First-principles data

bare Si(100) slab with p(2×2) dimer buckling, surface Si atom (bonded to H and 3 Si; 0.2 Å below the adsorbate-free surface's top heavy atom) beside reacted GeH4 (split into GeH3 (on Si) and H (on Si)), adsorption density 0.85 nm⁻²
functional: r2SCAN+rVV10
remark: other products may be lower
internuclear distance of the silicon-hydrogen bond: 1.49 Å
shortest Si–Si bond length: 2.36 Å
maximum Si–Si bond length: 2.45 Å